reaction Ru(acac)3* → Ru(CH3C(O)CHC(CH2)O)(acac)2* + H* on Ru(0001) precovered with 7.5 H per nm², 1.59 nm² cell, acac: acetylacetonate by rev-vdW-DF2 (remark: this method missed its lab check on clean surfaces' barriers; any barrier to entering the layer is left out) => E<sub>a</sub>,app (from the gas-phase reactant) -2.61 eV
the reaction NH3* → NH2* + H* on Mo(110) precovered with 2.7 N(CH3)2 per nm², 1.12 nm² cell by RPBE//rev-vdW-DF2 (remark: any barrier to entering the layer is left out) => E<sub>a</sub>,app (from the gas-phase reactant) 0.32 eV